DFT results

| formula | case | theory | remark | result |
|---|---|---|---|---|
| aqueous cleavage of the Si-O bond of Si(OSi(OH)3)2(OH)-OSi(OH)3 (a cluster model of SiO2) by OH⁻ | explicit solvation by 3 further H2O, 1 mol dm⁻³ etchant, by an associative mechanism | ωB97M-V/C-PCM//B3LYP-D4 | this method missed its lab check | G(reactant complex) − G(separated reactants) at 25 °C -50.0 kJ mol⁻¹; ΔG of the first intermediate (adduct) vs. separated reactants at 25 °C 12.6 kJ mol⁻¹; Gibbs free energy of the second intermediate (adduct) relative to the separated reactants at 25 °C -9.6 kJ mol⁻¹; free energy of the third transition state (Si-O bond breaking) with respect to the isolated reactants at 25 °C 9.0 kJ mol⁻¹; free energy of the product complex with respect to the isolated reactants at 25 °C -32.4 kJ mol⁻¹ |
| ethylenediamine-promoted aqueous Si-Si hydrolysis in SiH$_{2}$(SiH$_{3}$)-SiH$_{3}$ (Si cluster model) | explicit solvation by 3 further H2O, 1 mol dm⁻³ etchant, by an associative mechanism | ωB97M-V/SMD//B3LYP-D4 | this method missed its lab check | G(reactant complex) − G(separated reactants) at 25 °C 23.1 kJ mol⁻¹; G$_{rel}$ of the Si–O bond-forming, H-transfer transition state TS1 (25 °C, zero at separated reactants) 70.4 kJ mol⁻¹; ΔG of the first intermediate (adduct) vs. separated reactants at 25 °C 59.8 kJ mol⁻¹; ΔG(TS2, Si–Si cleavage) vs. separated reactants at 25 °C 71.6 kJ mol⁻¹; relative free energy of the bond-cleaved second intermediate bearing a new group on its center (25 °C, sum of isolated reactants set to zero) 62.6 kJ mol⁻¹; Gibbs energy at 25 °C of the third reaction intermediate (bond broken, new group bonded to the center) minus that of the separated reactants 63.9 kJ mol⁻¹ |
| breaking of the In-O bond in a cluster model of In$_{2}$O$_{3}$, In(OH)F(H$_{2}$O)-OIn(OH)$_{2}$(H$_{2}$O), on reaction with OH⁻ in the aqueous phase | microsolvated by 3 additional H2O, c(etchant) = 1 mol/L, bond hydrolysis | ωB97M-V/C-PCM//B3LYP-D4 | this method missed its lab check; includes the metal's uptake of water; the metal may hold too few waters; forms with a further bridge, which can be much lower, were left out | G(reactant complex) − G(separated reactants) at 25 °C -127.0 kJ mol⁻¹; Gibbs free energy of activation for In–O bond cleavage at 25 °C relative to the separated reactants -89.4 kJ mol⁻¹; free energy of the product complex with respect to the isolated reactants at 25 °C -92.0 kJ mol⁻¹ |
| aqueous Si-Si cleavage reaction between HF and the Si(SiH$_{3}$)$_{2}$(OH)-SiH$_{3}$ cluster model of silicon | explicit solvation by 6 further H2O, 1 mol dm⁻³ etchant, by an associative mechanism | ωB97M-V/C-PCM//B3LYP-D4 | this method missed its lab check | G(reactant complex) − G(separated reactants) at 25 °C 25.7 kJ mol⁻¹; free energy of the Si–F bond-forming transition state TS1 relative to the isolated reactants at 25 °C 70.4 kJ mol⁻¹; ΔG of the first intermediate (adduct) vs. separated reactants at 25 °C 63.5 kJ mol⁻¹; ΔG(TS2, Si–Si cleavage) vs. separated reactants at 25 °C 106.3 kJ mol⁻¹; relative free energy of the bond-cleaved second intermediate bearing a new group on its center (25 °C, sum of isolated reactants set to zero) 93.7 kJ mol⁻¹; free energy of the product complex with respect to the isolated reactants at 25 °C -74.1 kJ mol⁻¹ |
| the aqueous cleavage of the Ga-O bond of Ga(OH)2(H2O)-OGa(OH)2(H2O) (a cluster model of Ga2O3) by acetic acid | 3 further explicit waters, etchant at 1 mol/L, a path on which the metal first binds the new group | PBE0-D3(BJ)/SMD//B3LYP-D4 | this method missed its lab check; includes the metal's uptake of water; the metal may hold too few waters; forms with a further bridge, which can be much lower, were left out | G(reactant complex) − G(separated reactants) at 25 °C -2.8 kJ mol⁻¹; G$_{rel}$ of the Ga–O bond-forming, H-transfer transition state TS1 (25 °C, zero at separated reactants) 1.6 kJ mol⁻¹; Gibbs free energy change from the separated reactants to the bond-intact intermediate bearing a new non-water ligand on the metal center at 25 °C -24.0 kJ mol⁻¹; Gibbs free energy of TS2 (Ga–O bond cleavage) relative to the separated reactants at 25 °C 15.7 kJ mol⁻¹; free energy of the product complex with respect to the isolated reactants at 25 °C -5.1 kJ mol⁻¹ |
| Si(SiH$_{3}$)$_{2}$(OH)-SiH$_{3}$ + HO$_{2}$⁻ reaction in water (Si–Si bond oxidation, silicon cluster model) | with 3 extra water molecules treated explicitly, 1 mol L⁻¹ etchant, oxidation via a multistep mechanism | r²SCAN-D4/SMD//B3LYP-D4 | this method missed its lab check | G(reactant complex) − G(separated reactants) at 25 °C -20.7 kJ mol⁻¹; free energy of the Si–O bond-forming transition state TS1 relative to the isolated reactants at 25 °C 16.7 kJ mol⁻¹; ΔG(INT) vs. separated reactants (adduct, 25 °C) -0.7 kJ mol⁻¹; TS2 free energy relative to the sum of the isolated reactants (Si-O forms as Si-Si and O-O break with H transfer, T = 25 °C) -14.3 kJ mol⁻¹; free energy of the product complex with respect to the isolated reactants at 25 °C -520.8 kJ mol⁻¹ |
| silicon nitride Si-N scission by OH⁻ with N(CH$_{3}$)$_{4}$⁺ (aqueous, cluster model Si(NH$_{2}$)$_{3}$-NHSiH$_{3}$) | extra explicit H2O: 3, etchant: 1 mol/L, preassociated, mechanism: associative | LC-ωPBE-D3(BJ)/SMD//B3LYP-D4 | this method missed its lab check | G(reactant complex) − G(separated reactants) at 25 °C 24.1 kJ mol⁻¹; free energy of the Si–O bond-forming transition state TS1 relative to the isolated reactants at 25 °C 74.4 kJ mol⁻¹; ΔG of the first intermediate (adduct) vs. separated reactants at 25 °C 34.4 kJ mol⁻¹; ΔG‡(TS2, H transfer) measured from the separated reactants at 25 °C 34.3 kJ mol⁻¹; Gibbs free energy of the second intermediate (adduct) relative to the separated reactants at 25 °C 14.7 kJ mol⁻¹; free energy of adduct intermediate IM3 with respect to the isolated reactants at 25 °C 62.0 kJ mol⁻¹ |
| Ga–O bond cleavage in Ga(OH)F(H$_{2}$O)-OGa(OH)$_{2}$(H$_{2}$O) (a cluster model of Ga$_{2}$O$_{3}$) by H$_{2}$O$_{2}$ in aqueous solution with the reagent's O–O bond left intact | explicit solvation by 3 further H2O, 1 mol dm⁻³ etchant, mechanism in which the metal first coordinates the new ligand | ωB97M-V/SMD//B3LYP-D4 | this method missed its lab check; includes the metal's uptake of water; the metal may hold too few waters; forms with a further bridge, which can be much lower, were left out | G(reactant complex) − G(separated reactants) at 25 °C -6.2 kJ mol⁻¹; free energy of the Ga–O bond-forming transition state TS1 relative to the isolated reactants at 25 °C 14.1 kJ mol⁻¹; Gibbs free energy change from the separated reactants to the bond-intact intermediate bearing a new non-water ligand on the metal center at 25 °C 2.1 kJ mol⁻¹; Gibbs free energy of TS2 (Ga–O bond cleavage) relative to the separated reactants at 25 °C 41.8 kJ mol⁻¹; free energy of the product complex with respect to the isolated reactants at 25 °C 15.6 kJ mol⁻¹ |
| H$_{3}$O⁺-assisted cleavage of the Si–N bond of Si(NH$_{2}$)$_{3}$-NHSiH$_{3}$ (a Si3N4 model cluster) by HF in water | extra explicit H2O: 3, etchant: 1 mol/L, preassociated, mechanism: associative | DLPNO-CCSD(T)/CBS//B3LYP-D4 plus ωB97M-V/SMD solvation | this method missed its lab check | G(reactant complex) − G(separated reactants) at 25 °C -34.1 kJ mol⁻¹; free energy of the Si–F bond-forming transition state TS1 relative to the isolated reactants at 25 °C -23.8 kJ mol⁻¹; ΔG of the first intermediate (adduct) vs. separated reactants at 25 °C -119.0 kJ mol⁻¹; G(TS2) − ΣG(isolated reactants) for the Si–O bond-forming step at 25 °C -84.4 kJ mol⁻¹; Gibbs free energy of the second intermediate (adduct) relative to the separated reactants at 25 °C -92.3 kJ mol⁻¹; ΔG(TS3, 2 H transfers) vs. separated reactants at 25 °C -84.1 kJ mol⁻¹ |
| the aqueous cleavage of the Sn-O bond of Sn(OH)3-OSn(OH)3 (a cluster model of SnO2) by OH⁻ | 4 further explicit waters, etchant at 1 mol/L, hydrolysis | PBE0-D3(BJ)/SMD//B3LYP-D4 | this method missed its lab check; includes the metal's uptake of water; the metal may hold too few waters; forms with a further bridge, which can be much lower, were left out | G(reactant complex) − G(separated reactants) at 25 °C -113.3 kJ mol⁻¹; Gibbs free energy of activation for Sn–O bond cleavage at 25 °C relative to the separated reactants -73.3 kJ mol⁻¹; free energy of the product complex with respect to the isolated reactants at 25 °C -88.2 kJ mol⁻¹ |
| cleavage of the Si–O bond by H$_{3}$PO$_{4}$ in water for the Si(OH)$_{2}$F-OSiH$_{3}$ cluster model of SiO$_{2}$ | explicit solvation by 3 further H2O, 1 mol dm⁻³ etchant, by an associative mechanism | PBE0-D3(BJ)/SMD//B3LYP-D4 | this method missed its lab check | G(reactant complex) − G(separated reactants) at 25 °C 9.1 kJ mol⁻¹; free energy of the Si–O bond-forming transition state TS1 relative to the isolated reactants at 25 °C 37.7 kJ mol⁻¹; ΔG(INT) vs. separated reactants (adduct, 25 °C) 28.0 kJ mol⁻¹; ΔG‡ of the second TS (Si–O scission with H transfer, 25 °C) measured from the separated reactants 65.3 kJ mol⁻¹; free energy of the product complex with respect to the isolated reactants at 25 °C 15.0 kJ mol⁻¹ |
| aqueous TiF$_{3}$-OTi(OH)$_{3}$ + HF + H$_{3}$O⁺ reaction (Ti–O cleavage, TiO$_{2}$ cluster model) | 3 additional explicit water molecules, 1 M preassociated etchant, incoming ligand binds to the metal first | PBE0-D3(BJ)/SMD//B3LYP-D4 | this method missed its lab check; includes the metal's uptake of water; the metal may hold too few waters; forms with a further bridge, which can be much lower, were left out | G(reactant complex) − G(separated reactants) at 25 °C -22.5 kJ mol⁻¹; G$_{rel}$ of the Ti–F bond-forming, H-transfer transition state TS1 (25 °C, zero at separated reactants) -4.9 kJ mol⁻¹; Gibbs free energy change from the separated reactants to the bond-intact intermediate bearing a new non-water ligand on the metal center at 25 °C -49.5 kJ mol⁻¹; Gibbs free energy of TS2 (Ti–O bond cleavage) relative to the separated reactants at 25 °C -8.2 kJ mol⁻¹; free energy of the product complex with respect to the isolated reactants at 25 °C -24.1 kJ mol⁻¹ |
| Si–Cl cleavage through HF-assisted water attack on SiCl(OH)$_{2}$-Cl in aqueous solution | explicit solvation by 3 further H2O, 1 mol dm⁻³ etchant, by an associative mechanism | r²SCAN-D4/SMD//B3LYP-D4 | this method missed its lab check | G(reactant complex) − G(separated reactants) at 25 °C 8.0 kJ mol⁻¹; free energy of the Si–O bond-forming transition state TS1 relative to the isolated reactants at 25 °C 46.5 kJ mol⁻¹; ΔG(INT) vs. separated reactants (adduct, 25 °C) 23.8 kJ mol⁻¹; relative Gibbs energy of TS2 at 25 °C (Si-Cl cleavage and 3 H transfers, separated reactants set to zero) 29.3 kJ mol⁻¹; free energy of the product complex with respect to the isolated reactants at 25 °C -24.5 kJ mol⁻¹ |
| H$_{3}$PO$_{4}$ attack with Si–N bond breaking at the Si(NH$_{2}$)$_{2}$-NH site of a Si(NH$_{2}$)$_{2}$NH(SiH$_{2}$NH)$_{2}$ ring cluster representing silicon nitride in aqueous medium | explicit solvation by 3 further H2O, 1 mol dm⁻³ etchant, by an associative mechanism | LC-ωPBE-D3(BJ)/SMD//B3LYP-D4 | this method missed its lab check | G(reactant complex) − G(separated reactants) at 25 °C -14.4 kJ mol⁻¹; free energy of the Si–O bond-forming transition state TS1 relative to the isolated reactants at 25 °C -1.3 kJ mol⁻¹; ΔG of the first intermediate (adduct) vs. separated reactants at 25 °C -28.0 kJ mol⁻¹; Gibbs free energy of the second intermediate (adduct) relative to the separated reactants at 25 °C -50.6 kJ mol⁻¹; free energy of the third transition state (Si-N bond breaking) with respect to the isolated reactants at 25 °C -35.0 kJ mol⁻¹; free energy of the product complex with respect to the isolated reactants at 25 °C -102.2 kJ mol⁻¹ |
| the aqueous cleavage of the Ge-Ge bond of Ge(SiH3)2(OH)-GeH3 (a cluster model of SiGe) by water | 3 further explicit waters, in pure water, associative path | ωB97M-V/SMD//B3LYP-D4 | this method missed its lab check | G(reactant complex) − G(separated reactants) at 25 °C 15.9 kJ mol⁻¹; ΔG of the first intermediate (adduct) vs. separated reactants at 25 °C 135.0 kJ mol⁻¹; ΔG(TS2, Ge–Ge cleavage) vs. separated reactants at 25 °C 145.2 kJ mol⁻¹; relative free energy of the bond-cleaved second intermediate bearing a new group on its center (25 °C, sum of isolated reactants set to zero) 141.4 kJ mol⁻¹; Gibbs energy at 25 °C of the third reaction intermediate (bond broken, new group bonded to the center) minus that of the separated reactants 134.8 kJ mol⁻¹; free energy of the product complex with respect to the isolated reactants at 25 °C 17.1 kJ mol⁻¹ |
| Sn-N bond breaking by aqueous H$_{3}$PO$_{4}$ etchant on surface-oxidized Sn nitride (surface cluster model Sn(OH)$_{3}$-NHSn(OH)$_{3}$) | explicit solvation by 3 further H2O, 1 mol dm⁻³ etchant, mechanism in which the metal first coordinates the new ligand | LC-ωPBE-D3(BJ)/SMD//B3LYP-D4 | this method missed its lab check; includes the metal's uptake of water; the metal may hold too few waters; forms with a further bridge, which can be much lower, were left out | G(reactant complex) − G(separated reactants) at 25 °C -64.5 kJ mol⁻¹; free energy of the Sn–O bond-forming transition state TS1 relative to the isolated reactants at 25 °C -51.2 kJ mol⁻¹; Gibbs free energy change from the separated reactants to the bond-intact intermediate bearing a new non-water ligand on the metal center at 25 °C -120.6 kJ mol⁻¹; free energy of the product complex with respect to the isolated reactants at 25 °C -89.4 kJ mol⁻¹ |
| neutral Si–Ge bond hydrolysis in Si(GeH$_{3}$)(OH)$_{2}$–GeH$_{3}$ (SiGe cluster model) in water | microsolvated by 3 additional waters, in pure water, associative channel | DLPNO-CCSD(T)/CBS//B3LYP-D4 plus ωB97M-V/SMD solvation | this method missed its lab check | G(reactant complex) − G(separated reactants) at 25 °C 13.1 kJ mol⁻¹; ΔG of the first intermediate (adduct) vs. separated reactants at 25 °C 81.6 kJ mol⁻¹; Gibbs free energy of TS2 (Si–Ge bond cleavage) relative to the separated reactants at 25 °C 87.6 kJ mol⁻¹; relative free energy of the bond-cleaved second intermediate bearing a new group on its center (25 °C, sum of isolated reactants set to zero) 63.6 kJ mol⁻¹; free energy of the product complex with respect to the isolated reactants at 25 °C -72.4 kJ mol⁻¹ |
| aqueous cleavage of the Si-N bond of Si(NHSiH3)3-NH2 (a cluster model of silicon nitride) by HO2⁻ (keeping its O-O bond) | explicit solvation by 3 further H2O, 1 mol dm⁻³ etchant, by an associative mechanism | r²SCAN-D4/SMD//B3LYP-D4 | this method missed its lab check | G(reactant complex) − G(separated reactants) at 25 °C 3.6 kJ mol⁻¹; free energy of the Si–O bond-forming transition state TS1 relative to the isolated reactants at 25 °C 45.3 kJ mol⁻¹; ΔG of the first intermediate (adduct) vs. separated reactants at 25 °C 28.5 kJ mol⁻¹; ΔG‡(TS2, H transfer) measured from the separated reactants at 25 °C 37.6 kJ mol⁻¹; Gibbs free energy of the second intermediate (adduct) relative to the separated reactants at 25 °C 4.7 kJ mol⁻¹; ΔG(TS3, Si–O formation) vs. separated reactants at 25 °C 41.3 kJ mol⁻¹ |
| aqueous cleavage of the Si-Si bond of SiH2-SiH2 in the ring SiH2(SiH2)3 (a cluster model of amorphous silicon) by F⁻ | explicit solvation by 3 further H2O, 1 mol dm⁻³ etchant, by an associative mechanism | ωB97M-V/SMD//B3LYP-D4 | this method missed its lab check | G(reactant complex) − G(separated reactants) at 25 °C 22.0 kJ mol⁻¹; free energy of the Si–F bond-forming transition state TS1 relative to the isolated reactants at 25 °C 49.8 kJ mol⁻¹; ΔG of the first intermediate (adduct) vs. separated reactants at 25 °C 36.9 kJ mol⁻¹; ΔG(TS2, Si–Si cleavage) vs. separated reactants at 25 °C 38.1 kJ mol⁻¹; relative free energy of the bond-cleaved second intermediate bearing a new group on its center (25 °C, sum of isolated reactants set to zero) 28.3 kJ mol⁻¹; Gibbs energy at 25 °C of the third reaction intermediate (bond broken, new group bonded to the center) minus that of the separated reactants 30.2 kJ mol⁻¹ |
| cleavage of the Si–Ge bond by HF in water for the SiH$_{2}$(OH)-Ge(GeH$_{3}$)$_{3}$ cluster model of SiGe | explicit solvation by 3 further H2O, 1 mol dm⁻³ etchant, by an associative mechanism | LC-ωPBE-D3(BJ)/SMD//B3LYP-D4 | this method missed its lab check | G(reactant complex) − G(separated reactants) at 25 °C 21.6 kJ mol⁻¹; Gibbs free energy of the first transition state (Si-F bond formation and 2 H transfers) relative to the separated reactants at 25 °C 54.6 kJ mol⁻¹; ΔG of the first intermediate (adduct) vs. separated reactants at 25 °C 54.4 kJ mol⁻¹; relative free energy of the bond-cleaved second intermediate bearing a new group on its center (25 °C, sum of isolated reactants set to zero) 59.1 kJ mol⁻¹; free energy of the third activated complex (H transfer) relative to the sum of the individual reactant free energies at 25 °C 58.6 kJ mol⁻¹; free energy of the product complex with respect to the isolated reactants at 25 °C -59.5 kJ mol⁻¹ |
| the aqueous cleavage of the Si-O bond of Si(OH)F2-OSiH3 (a cluster model of SiO2) by water (helped by ethylenediamine) | 3 further explicit waters, etchant at 1 mol/L, associative path | PBE0-D3(BJ)/SMD//B3LYP-D4 | this method missed its lab check | G(reactant complex) − G(separated reactants) at 25 °C -22.8 kJ mol⁻¹; G$_{rel}$ of the Si–O bond-forming, H-transfer transition state TS1 (25 °C, zero at separated reactants) 9.8 kJ mol⁻¹; ΔG(INT) vs. separated reactants (adduct, 25 °C) -10.9 kJ mol⁻¹; Gibbs free energy of TS2 (Si–O bond cleavage) relative to the separated reactants at 25 °C 10.2 kJ mol⁻¹; free energy of the product complex with respect to the isolated reactants at 25 °C -30.5 kJ mol⁻¹ |
| aqueous cleavage of the Si-Cl bond of Si(OSiH3)(OH)2-Cl (a cluster model of SiO2 with leftover Cl) by F⁻ | explicit solvation by 3 further H2O, 1 mol dm⁻³ etchant, by an associative mechanism | DLPNO-CCSD(T)/CBS//B3LYP-D4 plus ωB97M-V/SMD solvation | this method missed its lab check | G(reactant complex) − G(separated reactants) at 25 °C 12.2 kJ mol⁻¹; free energy of the Si–F bond-forming transition state TS1 relative to the isolated reactants at 25 °C 31.1 kJ mol⁻¹; ΔG(INT) vs. separated reactants (adduct, 25 °C) -7.3 kJ mol⁻¹; Gibbs free energy of TS2 (Si–Cl bond cleavage) relative to the separated reactants at 25 °C -6.1 kJ mol⁻¹; free energy of the product complex with respect to the isolated reactants at 25 °C -67.0 kJ mol⁻¹ |
| aqueous cleavage of the Si-Ge bond of Si(OSiH3)3-GeH3 (a cluster model of SiGe under its native oxide) by HF | explicit solvation by 3 further H2O, 1 mol dm⁻³ etchant, by an associative mechanism | ωB97M-V/C-PCM//B3LYP-D4 | this method missed its lab check | G(reactant complex) − G(separated reactants) at 25 °C 45.4 kJ mol⁻¹; G$_{rel}$ of the Si–F bond-forming, H-transfer transition state TS1 (25 °C, zero at separated reactants) 71.1 kJ mol⁻¹; ΔG of the first intermediate (adduct) vs. separated reactants at 25 °C 61.2 kJ mol⁻¹; Gibbs free energy of TS2 (Si–Ge bond cleavage) relative to the separated reactants at 25 °C 92.6 kJ mol⁻¹; free energy of the product complex with respect to the isolated reactants at 25 °C -80.5 kJ mol⁻¹ |
| aqueous-phase scission of the Si-O linkage by NH$_{3}$ in the Si(OSiH$_{3}$)$_{2}$(CH$_{3}$)-OSiH$_{3}$ cluster representing a low-κ SiCOH dielectric | explicit solvation by 3 further H2O, 1 mol dm⁻³ etchant, by an associative mechanism | ωB97M-V/C-PCM//B3LYP-D4 | this method missed its lab check | G(reactant complex) − G(separated reactants) at 25 °C 40.5 kJ mol⁻¹; free energy of the Si–N bond-forming transition state TS1 relative to the isolated reactants at 25 °C 73.3 kJ mol⁻¹; ΔG(INT) vs. separated reactants (adduct, 25 °C) 74.1 kJ mol⁻¹; Gibbs free energy of TS2 (Si–O bond cleavage) relative to the separated reactants at 25 °C 143.1 kJ mol⁻¹; free energy of the product complex with respect to the isolated reactants at 25 °C 74.6 kJ mol⁻¹ |
| the aqueous oxidation of the Si-H bond of Si(OH)2F-H by H2O2 | 3 further explicit waters, etchant at 1 mol/L, multistep oxidation | PBE0-D3(BJ)/SMD//B3LYP-D4 | this method missed its lab check | G(reactant complex) − G(separated reactants) at 25 °C 12.1 kJ mol⁻¹; Gibbs free energy of the first transition state (Si-O bond formation and 2 H transfers) relative to the separated reactants at 25 °C 67.3 kJ mol⁻¹; ΔG(INT) vs. separated reactants (adduct, 25 °C) 52.2 kJ mol⁻¹; Gibbs energy of the second transition state relative to the separated reactants (H-O forms, Si-H breaks, O-O breaks and 2 H transfers, 25 °C) 90.2 kJ/mol; free energy of the product complex with respect to the isolated reactants at 25 °C -435.9 kJ mol⁻¹ |
| aqueous cleavage of the In-O bond of In(OH)2(H2O)-OSn(OH)3 (a cluster model of an oxide of In, Ga, Zn or Sn, such as IGZO or ITO) by HCl | 3 additional explicit water molecules, 1 M preassociated etchant, incoming ligand binds to the metal first | LC-ωPBE-D3(BJ)/SMD//B3LYP-D4 | this method missed its lab check; includes the metal's uptake of water; the metal may hold too few waters; forms with a further bridge, which can be much lower, were left out | G(reactant complex) − G(separated reactants) at 25 °C -121.8 kJ mol⁻¹; free energy of the In–Cl bond-forming transition state TS1 relative to the isolated reactants at 25 °C -88.3 kJ mol⁻¹; Gibbs free energy change from the separated reactants to the bond-intact intermediate bearing a new non-water ligand on the metal center at 25 °C -144.5 kJ mol⁻¹; Gibbs free energy of TS2 (In–O bond cleavage) relative to the separated reactants at 25 °C -98.9 kJ mol⁻¹; free energy of the product complex with respect to the isolated reactants at 25 °C -104.2 kJ mol⁻¹ |
| Si–Si bond-breaking reaction between OH⁻ and SiH$_{2}$(OH)-Si(GeH$_{3}$)$_{3}$, a cluster model for SiGe, in water | explicit solvation by 3 further H2O, 1 mol dm⁻³ etchant, by an associative mechanism | r²SCAN-D4/SMD//B3LYP-D4 | this method missed its lab check | G(reactant complex) − G(separated reactants) at 25 °C -14.5 kJ mol⁻¹; free energy of the Si–O bond-forming transition state TS1 relative to the isolated reactants at 25 °C 38.1 kJ mol⁻¹; ΔG of the first intermediate (adduct) vs. separated reactants at 25 °C 15.7 kJ mol⁻¹; relative free energy of the bond-cleaved second intermediate bearing a new group on its center (25 °C, sum of isolated reactants set to zero) -33.4 kJ mol⁻¹; free energy of the third activated complex (H transfer) relative to the sum of the individual reactant free energies at 25 °C -28.3 kJ mol⁻¹; free energy of the product complex with respect to the isolated reactants at 25 °C -90.7 kJ mol⁻¹ |
| Si-N hydrolysis step in acidic wet etching of SiCN (modeled by the Si(CH$_{3}$)(NH$_{2}$)$_{2}$-NHSiH$_{3}$ cluster) with aqueous H$_{3}$O⁺ | explicit solvation by 3 further H2O, 1 mol dm⁻³ etchant, by an associative mechanism | r²SCAN-D4/SMD//B3LYP-D4 | this method missed its lab check | G(reactant complex) − G(separated reactants) at 25 °C -24.6 kJ mol⁻¹; free energy of the Si–O bond-forming transition state TS1 relative to the isolated reactants at 25 °C -5.8 kJ mol⁻¹; ΔG of the first intermediate (adduct) vs. separated reactants at 25 °C -20.9 kJ mol⁻¹; Gibbs free energy of the second intermediate (adduct) relative to the separated reactants at 25 °C -14.7 kJ mol⁻¹; free energy of the third activated complex (H transfer) relative to the sum of the individual reactant free energies at 25 °C -8.5 kJ mol⁻¹; free energy of adduct intermediate IM3 with respect to the isolated reactants at 25 °C -50.4 kJ mol⁻¹ |
| aqueous-phase F⁻ attack that cleaves the Si–N bond of the SiN_x model cluster SiF$_{3}$-NHSiH$_{3}$ | 1 further explicit water, etchant at 1 mol/L, associative path | DLPNO-CCSD(T)/CBS//B3LYP-D4 plus ωB97M-V/SMD solvation | this method missed its lab check; with so few waters the separated reactants lie too high, so the etchant seems too reactive | G(reactant complex) − G(separated reactants) at 25 °C 1.8 kJ mol⁻¹; free energy of the Si–F bond-forming transition state TS1 relative to the isolated reactants at 25 °C 7.9 kJ mol⁻¹; ΔG of the first intermediate (adduct) vs. separated reactants at 25 °C -76.7 kJ mol⁻¹; free energy of the second transition state (Si–O bond formation and hydrogen transfer) with respect to the isolated reactants at 25 °C 2.3 kJ mol⁻¹; Gibbs free energy of the second intermediate (adduct) relative to the separated reactants at 25 °C -81.1 kJ mol⁻¹; free energy of the third transition state (Si-N bond breaking) with respect to the isolated reactants at 25 °C -67.8 kJ mol⁻¹ |
| H$_{3}$O⁺-assisted cleavage of the Si–N bond of Si(NH$_{2}$)$_{3}$-N(SiH$_{3}$)$_{2}$ (a Si3N4 model cluster) by HF in water | extra explicit H2O: 3, etchant: 1 mol/L, preassociated, mechanism: associative | LC-ωPBE-D3(BJ)/SMD//B3LYP-D4 | this method missed its lab check | G(reactant complex) − G(separated reactants) at 25 °C -29.6 kJ mol⁻¹; free energy of the Si–O bond-forming transition state TS1 relative to the isolated reactants at 25 °C -26.6 kJ mol⁻¹; ΔG of the first intermediate (adduct) vs. separated reactants at 25 °C -48.4 kJ mol⁻¹; Gibbs free energy of the second intermediate (adduct) relative to the separated reactants at 25 °C -94.7 kJ mol⁻¹; free energy of adduct intermediate IM3 with respect to the isolated reactants at 25 °C -92.1 kJ mol⁻¹; Gibbs energy change from the isolated reactants to the fourth transition state (silicon–fluorine bond formation) at 25 °C -64.6 kJ mol⁻¹ |
| aqueous Ge(OH)$_{3}$-SnH$_{3}$ + F⁻ reaction (Ge–Sn cleavage, GeSn cluster model) | explicit solvation by 3 further H2O, 1 mol dm⁻³ etchant, by an associative mechanism | PBE0-D3(BJ)/SMD//B3LYP-D4 | this method missed its lab check | G(reactant complex) − G(separated reactants) at 25 °C 25.8 kJ mol⁻¹; free energy of the Ge–F bond-forming transition state TS1 relative to the isolated reactants at 25 °C 48.2 kJ mol⁻¹; ΔG of the first intermediate (adduct) vs. separated reactants at 25 °C 41.4 kJ mol⁻¹; Gibbs free energy of TS2 (Ge–Sn bond cleavage) relative to the separated reactants at 25 °C 93.0 kJ mol⁻¹; relative free energy of the bond-cleaved second intermediate bearing a new group on its center (25 °C, sum of isolated reactants set to zero) 86.2 kJ mol⁻¹; ΔG(TS3, Ge–O formation) vs. separated reactants at 25 °C 98.8 kJ mol⁻¹ |
| the aqueous cleavage of the Ge-H bond of Ge(SiH3)F2-H (a cluster model of SiGe) by HF | 3 further explicit waters, etchant at 1 mol/L, associative path | r²SCAN-D4/SMD//B3LYP-D4 | this method missed its lab check | G(reactant complex) − G(separated reactants) at 25 °C 21.1 kJ mol⁻¹; G$_{rel}$ of the Ge–F bond-forming, H-transfer transition state TS1 (25 °C, zero at separated reactants) 16.9 kJ mol⁻¹; ΔG(INT) vs. separated reactants (adduct, 25 °C) 15.1 kJ mol⁻¹; free energy of the second transition state (Ge–H bond breaking and hydrogen transfer) with respect to the isolated reactants at 25 °C 93.5 kJ mol⁻¹; free energy of the product complex with respect to the isolated reactants at 25 °C -11.8 kJ mol⁻¹ |